Computed values

| compound | space group | system | method | remark | ionisation energy [eV] |
|---|---|---|---|---|---|
| HfSSe | P3m1, no. 156 | 2D slab, 2-layer | DFT (LDA) | - | 5.86 |
| Ga8SeS7 | - | sheet | HSE06@PBE | doubtful | 6.72 |